DFT results

Calculations on the band of the scissor of SbH2 bonded to Ge (one mode per cell) at the reacting site after the step SbH3(g) → SbH2* + H* (at the two atoms of one dimer (bare Ge and bare Ge)) on otherwise H-terminated Si(001)-2×1 (2.4 nm² surface cell) with PBEsol (remark: the product may have lower forms) yield a harmonic wavenumber of 778 cm-1.